Simulation summary

Q: What does PET-OMAD-S+D3(BJ) (machine-learned potential) give for BaPb2V6O18 in #5 ([001]–[010] shear strain: +4.5%)?
A: The lowest q = 0 optical phonon frequency ν_opt (minus sign if imaginary) is 39.36 1/cm.

Q: What does r²SCAN give for SiS2 in Pna21 (-0.75% biaxial strain in the (001) plane)?
A: The lowest q = 0 optical phonon frequency ν_opt (minus sign if imaginary) is 95.88 1/cm.

Task: estimate the PET-MAD-S 1.6 (machine-learned potential) result for ZnS in P3m1.
Answer: lowest q = 0 optical phonon frequency ν_opt (minus sign if imaginary) 27.33 1/cm

In experiments on BaO2 (I4/mmm), the refractive index is 1.85 (at 589 nm, greatest principal value).
Task: estimate the DFT-LDA result for BaO2 in #71.
Answer: lowest q = 0 optical phonon frequency ν_opt (minus sign if imaginary) -35.17 1/cm, orientationally averaged electronic relative permittivity εr,∞ 3.602 and long-wavelength index of refraction (isotropic average) 1.898